Q: What does HSE06 on r2SCAN geometries give for an O atom (bonded to 2 Ga; 2.83 Å from the defect) at interstitial H (charge -1; as H on metal; nearest metals Ga at 1.5 Å, Ga at 2.7 Å, Ga at 2.8 Å, Ga at 3.2 Å and Zn at 3.4 Å) in amorphous gallium-zinc oxide (5:1 Ga:Zn) (remark: such values missed their lab check; a learned potential made the glass; usually not the lowest form at this charge)?
A: The ¹⁷O quadrupole coupling constant (C_Q) is 5.37 MHz.

Task: estimate the HSE06 on r2SCAN geometries result for an O atom (bonded to 3 In and 1 Zn at 1.87 to 2.27 Å) in a-In–Ga–Zn–O with cation ratio In:Ga:Zn = 3:1:1 (defect-free, quenched sample 7) (remark: such values missed their lab check; a learned potential made the glass).
Answer: ¹⁷O quadrupole coupling constant (C_Q) 2.69 MHz